Computed values

## Li5In4 in P-3m1, (11-20) surface, 4.7 Å film
DFT-PBEsol results
E_vac − EF: 3.3 eV

## Ga₂In₄Se₅S in Cm, No. 8, nanosheet, layer count 1
HSE06@PBE results
remark: doubtful
ionisation energy: 6.4 eV

## cadmium dichloride in R3̄m, No. 166, nanosheet, 3-layer
DFT-PBE results
CBM depth below vacuum: 4.3 eV

## Nb₂TaC₃ in I4/mmm, No. 139, (001) face, slab thickness = 20.2 Å
PW91 results
DOS near EF (about ±0.2 eV): 0.326 states/eV per atom

## γ-molybdenum monocarbide, (112̄0) face, slab thickness = 7.2 Å
DFT-PBE results
E_vac − EF: 4.2 eV
experiment: MoC (phase not stated): work function = 3.8 eV

## PbCdTe2 in R-3m
DFT-PBEsol results
formation energy: -0.3 eV atom⁻¹

## SnHfTi2O8 in P3m1
DFT-PBE results
remark: doubtful
harmonic mean of the directional hole effective masses: 1.589 m_e

## Sn3Si7 in R3m, As substituting for Si (site 7 of 7), 14.3% As
DFT-PBEsol results
DOS near EF (about ±0.4 eV): 0.151 states/eV per atom

## MnP-type nickel monosilicide in Pnma, No. 62, (001) face, slab thickness = 11.2 Å
WC results
DOS near EF (about ±0.2 eV): 0.401 states/eV per atom

## HfTi3N4 in Pm-3m
LAK results
DOS near EF (about ±0.4 eV): 0.405 states/eV per atom

## Mg4SeTe3 in Cm
PET-OMat-S (machine-learned potential) results
V/N: 32 Å³/atom

## cupric selenide in P4/nmm, No. 129, nanosheet, 3-layer
PBEsol+D3(BJ)+SOC results
E_vac − EF: 5.5 eV

## PdAgCo₅ in P2₁/m, No. 11
DFT-PBE results
mean Pd–neighbor distance (12 nearest neighbors): 2.674 Å
mean Ag–neighbor distance (12 nearest neighbors): 2.687 Å

## dipalladium silicide in Fm3̄m, No. 225, point defect Ag_Pd, 1/16 substitution
DFT-PBEsol results
energy of substitution: 1.6 eV

## spinel MgIn2O4 in Fd-3m
revPBE+D3(BJ) results
remark: doubtful: it includes the strain energy of another functional's geometry
formation energy: -1.8 eV atom⁻¹

## AlGa₂N₂P in P3m1, No. 156, point defect Ge_Ga (next to 4 N), 25% Ge substitution
DFT-PBE results
DOS near EF (about ±0.4 eV): 0.121 states/eV per atom